First-principles data

r2SCAN+rVV10 predicts that orthorhombic La3MnS6 (Cmc2_1) has an electron occupation of the 5d subshell per lanthanum atom of 1.7, an electron occupation of the 4f subshell per lanthanum atom of 0.2, a normalized first moment of the occupied La 4f projected density of states about EF of -1.60 eV, an electron occupation of the 3d subshell per manganese atom of 5.3, a normalized first moment of the occupied Mn 3d projected density of states about EF of -2.95 eV and an electron occupation of the 3p subshell per sulfur atom of 4.7. r2SCAN+U gives RbFeMo2O8 (P-3) an electron occupation of the 2p subshell per oxygen atom of 4.8 and an O 2p-band center vs. VBM (occupied states) of -1.87 eV. r²SCAN predicts that orthorhombic ZrCo2Sn2 (Pmmn) has an electron occupation of the 5p subshell per tin atom of 2.8 and a normalized first moment of the occupied Sn 5p projected density of states about EF of -3.47 eV. r²SCAN gives orthorhombic LaMnIn4 (Pmma) an electron occupation of the 5d subshell per lanthanum atom of 2.2, a normalized first moment of the occupied La 5d projected density of states about EF of -2.09 eV, an electron occupation of the 4f subshell per lanthanum atom of 0.2, a normalized first moment of the occupied La 4f projected density of states about EF of -1.20 eV, an electron occupation of the 3d subshell per manganese atom of 5.7 and a normalized first moment of the occupied Mn 3d projected density of states about EF of -2.88 eV. r²SCAN gives trigonal RbK3Cd2H8 (P-3m1) an electron occupation of the 1s subshell per hydrogen atom of 1.6 and a H 1s-band center vs. VBM (occupied states) of -1.15 eV. r2SCAN+U gives monoclinic Rb2Cu(SO4)2·6H2O (P2_1/c) an electron occupation of the 3p subshell per sulfur atom of 1.2, a S 3p-band center vs. VBM (occupied states) of -5.86 eV, an electron occupation of the 2p subshell per oxygen atom of 5.0 and an O 2p-band center vs. VBM (occupied states) of -3.27 eV. r²SCAN predicts that Ba2AlRuO6 (R-3m) has an electron occupation of the 2p subshell per oxygen atom of 5.1 and an O 2p-band center vs. VBM (occupied states) of -2.66 eV. r²SCAN predicts that hexagonal Pa2ZnAl3 (P6_3/mmc) has an electron occupation of the 6d subshell per protactinium atom of 3.3, a normalized first moment of the occupied Pa 6d projected density of states about EF of -2.55 eV, an electron occupation of the 5f subshell per protactinium atom of 1.7, a normalized first moment of the occupied Pa 5f projected density of states about EF of -0.83 eV, an electron occupation of the 3d subshell per zinc atom of 9.9 and a normalized first moment of the occupied Zn 3d projected density of states about EF of -7.59 eV. r²SCAN gives RaLa2ZnO5 (I4/mcm) an electron occupation of the 5d subshell per lanthanum atom of 1.2, a La 5d-band center vs. VBM (occupied states) of -2.21 eV, an electron occupation of the 4f subshell per lanthanum atom of 0.2, a La 4f-band center vs. VBM (occupied states) of -1.34 eV, an electron occupation of the 3d subshell per zinc atom of 9.9 and a Zn 3d-band center vs. VBM (occupied states) of -4.96 eV. r2SCAN+rVV10 predicts that Ga2TaNb2S6 (R32) has an electron occupation of the 3p subshell per sulfur atom of 4.4 and a normalized first moment of the occupied S 3p projected density of states about EF of -3.82 eV. r2SCAN+rVV10 predicts that trigonal LiTlZrCl6 (P-31c) has an electron occupation of the 6s subshell per thallium atom of 2.0, a Tl 6s-band center vs. VBM (occupied states) of -2.83 eV, an electron occupation of the 6p subshell per thallium atom of 0.7, an electron occupation of the 4d subshell per zirconium atom of 2.4, an electron occupation of the 3p subshell per chlorine atom of 5.4 and a Cl 3p-band center vs. VBM (occupied states) of -2.16 eV. r2SCAN+rVV10 gives SrMo6Te6 (P-6) an electron occupation of the 4d subshell per molybdenum atom of 5.2, a normalized first moment of the occupied Mo 4d projected density of states about EF of -3.10 eV, an electron occupation of the 5s subshell per tellurium atom of 1.8, a normalized first moment of the occupied Te 5s projected density of states about EF of -12.02 eV, an electron occupation of the 5p subshell per tellurium atom of 4.5 and a normalized first moment of the occupied Te 5p projected density of states about EF of -3.54 eV. r²SCAN predicts that Ca2AgAu4Sn3 (P-4m2) has an electron occupation of the 4d subshell per silver atom of 9.9, a normalized first moment of the occupied Ag 4d projected density of states about EF of -4.67 eV, an electron occupation of the 5d subshell per gold atom of 9.7, a normalized first moment of the occupied Au 5d projected density of states about EF of -4.99 eV, an electron occupation of the 5s subshell per tin atom of 1.6 and a normalized first moment of the occupied Sn 5s projected density of states about EF of -7.63 eV. r²SCAN predicts that hexagonal YScGe (P-62m) has an electron occupation of the 4p subshell per germanium atom of 3.4 and a normalized first moment of the occupied Ge 4p projected density of states about EF of -2.33 eV. r²SCAN predicts that tetragonal ScZr2Ga (P4/mmm) has an electron occupation of the 3d subshell per scandium atom of 1.8, a normalized first moment of the occupied Sc 3d projected density of states about EF of -1.34 eV, an electron occupation of the 4d subshell per zirconium atom of 3.2, a normalized first moment of the occupied Zr 4d projected density of states about EF of -1.42 eV, an electron occupation of the 4s subshell per gallium atom of 1.2 and a normalized first moment of the occupied Ga 4s projected density of states about EF of -6.71 eV. r²SCAN gives hexagonal Ti6PdSn2 (P-62m) an electron occupation of the 3d subshell per titanium atom of 2.9, a normalized first moment of the occupied Ti 3d projected density of states about EF of -1.40 eV, an electron occupation of the 4d subshell per palladium atom of 9.1, a normalized first moment of the occupied Pd 4d projected density of states about EF of -4.50 eV, an electron occupation of the 5s subshell per tin atom of 1.4 and a normalized first moment of the occupied Sn 5s projected density of states about EF of -8.12 eV. r²SCAN gives tetragonal Y2NiZnC (P4/mmm) an electron occupation of the 4d subshell per yttrium atom of 2.3, a normalized first moment of the occupied Y 4d projected density of states about EF of -2.36 eV, an electron occupation of the 3d subshell per nickel atom of 8.7, a normalized first moment of the occupied Ni 3d projected density of states about EF of -2.61 eV, an electron occupation of the 3d subshell per zinc atom of 9.9 and a normalized first moment of the occupied Zn 3d projected density of states about EF of -7.46 eV. r²SCAN gives monoclinic LaSnF7 (P2_1/c) an electron occupation of the 5d subshell per lanthanum atom of 0.8, a La 5d-band center vs. VBM (occupied states) of -1.93 eV, an electron occupation of the 4f subshell per lanthanum atom of 0.2, a La 4f-band center vs. VBM (occupied states) of -1.17 eV, an electron occupation of the 5s subshell per tin atom of 0.5 and a Sn 5s-band center vs. VBM (occupied states) of -5.35 eV. r²SCAN predicts that hexagonal Ba4Nd4Zn3PtO15 (P6_3mc) has an electron occupation of the 5p subshell per barium atom of 5.9, a Ba 5p-band center vs. VBM (occupied states) of -11.36 eV, an electron occupation of the 5d subshell per neodymium atom of 1.3, a Nd 5d-band center vs. VBM (occupied states) of -2.86 eV, an electron occupation of the 3d subshell per zinc atom of 9.9 and a Zn 3d-band center vs. VBM (occupied states) of -5.09 eV. r²SCAN gives orthorhombic FeRh5Al6 (Immm) an electron occupation of the 3d subshell per iron atom of 7.2, a normalized first moment of the occupied Fe 3d projected density of states about EF of -1.42 eV, an electron occupation of the 4d subshell per rhodium atom of 8.5, a normalized first moment of the occupied Rh 4d projected density of states about EF of -3.37 eV, an electron occupation of the 3p subshell per aluminum atom of 2.1 and a normalized first moment of the occupied Al 3p projected density of states about EF of -4.48 eV. r²SCAN predicts that tetragonal Y2Rh3ZnGa4 (P-4m2) has an electron occupation of the 4s subshell per gallium atom of 1.1, a normalized first moment of the occupied Ga 4s projected density of states about EF of -7.03 eV, an electron occupation of the 4p subshell per gallium atom of 2.3 and a normalized first moment of the occupied Ga 4p projected density of states about EF of -3.16 eV. r2SCAN+rVV10 predicts that AuPClF3 (Pnma) has an electron occupation of the 5d subshell per gold atom of 9.5, an Au 5d-band center vs. VBM (occupied states) of -2.97 eV, an electron occupation of the 3p subshell per phosphorus atom of 1.5, a P 3p-band center vs. VBM (occupied states) of -7.37 eV, an electron occupation of the 3p subshell per chlorine atom of 5.6 and a Cl 3p-band center vs. VBM (occupied states) of -2.11 eV. r²SCAN predicts that orthorhombic La2Pd3Al5 (Ibam) has an electron occupation of the 5d subshell per lanthanum atom of 2.2, a normalized first moment of the occupied La 5d projected density of states about EF of -2.20 eV, an electron occupation of the 4f subshell per lanthanum atom of 0.1, a normalized first moment of the occupied La 4f projected density of states about EF of -1.75 eV, an electron occupation of the 4d subshell per palladium atom of 9.3 and a normalized first moment of the occupied Pd 4d projected density of states about EF of -3.64 eV. r²SCAN predicts that monoclinic RbCuCdO2 (P2/c) has an electron occupation of the 4p subshell per rubidium atom of 6.0, a Rb 4p-band center vs. VBM (occupied states) of -10.62 eV, an electron occupation of the 3d subshell per copper atom of 9.5, a Cu 3d-band center vs. VBM (occupied states) of -1.72 eV, an electron occupation of the 4d subshell per cadmium atom of 9.9 and a Cd 4d-band center vs. VBM (occupied states) of -7.72 eV. r²SCAN gives orthorhombic Rh14IrPt (Amm2) an electron occupation of the 4d subshell per rhodium atom of 8.1, a normalized first moment of the occupied Rh 4d projected density of states about EF of -3.15 eV, an electron occupation of the 5d subshell per iridium atom of 7.8, a normalized first moment of the occupied Ir 5d projected density of states about EF of -3.66 eV, an electron occupation of the 5d subshell per platinum atom of 8.8 and a normalized first moment of the occupied Pt 5d projected density of states about EF of -4.21 eV. r2SCAN+rVV10 predicts that triclinic C5H22B11NSn (P-1) has an electron occupation of the 5p subshell per tin atom of 1.7, a Sn 5p-band center vs. VBM (occupied states) of -1.96 eV, an electron occupation of the 2p subshell per boron atom of 2.4, a B 2p-band center vs. VBM (occupied states) of -2.63 eV, an electron occupation of the 2p subshell per carbon atom of 3.1 and a C 2p-band center vs. VBM (occupied states) of -4.40 eV. r²SCAN gives YMg2AgAu4 (R-3m) an electron occupation of the 4d subshell per yttrium atom of 2.2, a normalized first moment of the occupied Y 4d projected density of states about EF of -2.74 eV, an electron occupation of the 4d subshell per silver atom of 9.9, a normalized first moment of the occupied Ag 4d projected density of states about EF of -4.80 eV, an electron occupation of the 5d subshell per gold atom of 9.7 and a normalized first moment of the occupied Au 5d projected density of states about EF of -4.86 eV. r²SCAN predicts that V3CrRh (C2/m) has an electron occupation of the 3d subshell per vanadium atom of 3.9, a normalized first moment of the occupied V 3d projected density of states about EF of -1.76 eV, an electron occupation of the 3d subshell per chromium atom of 5.2, a normalized first moment of the occupied Cr 3d projected density of states about EF of -1.92 eV, an electron occupation of the 4d subshell per rhodium atom of 8.2 and a normalized first moment of the occupied Rh 4d projected density of states about EF of -3.68 eV. r2SCAN+rVV10 gives monoclinic TlLaTiS4 (P2_1/m) an electron occupation of the 6s subshell per thallium atom of 1.9, a Tl 6s-band center vs. VBM (occupied states) of -3.48 eV, an electron occupation of the 6p subshell per thallium atom of 0.8, an electron occupation of the 5d subshell per lanthanum atom of 1.7, an electron occupation of the 4f subshell per lanthanum atom of 0.2 and a La 4f-band center vs. VBM (occupied states) of -1.19 eV. r²SCAN predicts that rhombohedral Ce5Ru3Al2 (R3) has an electron occupation of the 5d subshell per cerium atom of 2.3, a normalized first moment of the occupied Ce 5d projected density of states about EF of -2.14 eV, an electron occupation of the 4f subshell per cerium atom of 1.1, a normalized first moment of the occupied Ce 4f projected density of states about EF of -0.76 eV, an electron occupation of the 4d subshell per ruthenium atom of 7.3 and a normalized first moment of the occupied Ru 4d projected density of states about EF of -2.50 eV. r2SCAN+U gives orthorhombic FrCoO2 (Cmcm) an electron occupation of the 3d subshell per cobalt atom of 7.0, a Co 3d-band center vs. VBM (occupied states) of -3.37 eV, an electron occupation of the 2p subshell per oxygen atom of 5.1 and an O 2p-band center vs. VBM (occupied states) of -2.40 eV. r²SCAN gives orthorhombic Pb2BiAlS5 (Cmc2_1) an electron occupation of the 6s subshell per lead atom of 1.9, a Pb 6s-band center vs. VBM (occupied states) of -6.91 eV, an electron occupation of the 6p subshell per lead atom of 1.4, an electron occupation of the 6s subshell per bismuth atom of 2.0, a Bi 6s-band center vs. VBM (occupied states) of -9.76 eV and an electron occupation of the 6p subshell per bismuth atom of 2.1.